First-principles data

* bare GaN(10-10) surface, surface N atom (bonded to 3 Ga, and to Al of the adsorbate; level with the adsorbate-free surface's top heavy atom; one of 2 alike) beside reacted AlCl3 (split into AlCl2 (on Ga and N) and Cl (on Ga)), coverage 1.01 × 10¹⁴ cm⁻²: r²SCAN ΔSCF on r²SCAN+rVV10 geometries (remark: its lab check passed, but had no case like this; other products may be lower) core-level N 1s binding energy (from the vacuum level of the adsorbate-free surface, calibrated to one measured line) 401.71 eV, core-level N 1s binding-energy shift (relative to the substrate's own line) -0.08 eV, initial-state part of the N 1s shift (relative to the substrate's own line) -0.35 eV, final-state (screening) part of the N 1s shift (relative to the substrate's own line) 0.27 eV
* a-Al2O3 (7.2 OH/nm²), N atom (in C16H41N4Ta; bonded to C and Ta) of reacted Ta(NtBu)(NEt2)3 (turned into C16H41N4Ta (with H2 from the slab, on O)), coverage 0.45 × 10¹⁴ cm⁻²: r²SCAN ΔSCF on r²SCAN+rVV10 geometries (remark: its lab check passed, but had no case like this; one small patch, and a learned potential made the glass; the surface is metastable, as it has a lower form; other products may be lower) core-level N 1s binding energy (from the vacuum level of the adsorbate-free surface, calibrated to one measured line) 401.55 eV
* clean Cu(111) surface, N atom (bonded to 2 C and Ti; N-C 1.45 to 1.46 Å, N-Ti 1.91 Å) of intact adsorbed Ti(NMe2)4, coverage 0.67 × 10¹⁴ cm⁻²: PBEsol ΔSCF on r²SCAN+rVV10 geometries (remark: its lab check passed, but had no case like this) core-level N 1s binding energy (from the Fermi level, calibrated to one measured line) 398.30 eV
* Ru(0001), with a quarter layer of O in hcp hollows (2×2), N atom (bonded to O and Co) of intact adsorbed Co(CO)3(NO), coverage 0.99 per nm²: PBEsol ΔSCF on r²SCAN+rVV10 geometries (remark: its lab check passed, but had no case like this) core-level N 1s binding energy (from the Fermi level, calibrated to one measured line) 400.43 eV